- MoPt₅ in Cmmm: DFT-PBEsol average volume per atom 15 Å³/atom
- Mo₂Ru₃Ir₂Rh in Amm2: HSE03+SOC average volume per atom 14 Å³/atom
- Ca₂ZnAl₆ in C2/m: DFT-r2SCAN average volume per atom 20 Å³/atom
- Cu7In in Fm-3m: mBEEF average volume per atom 13 Å³/atom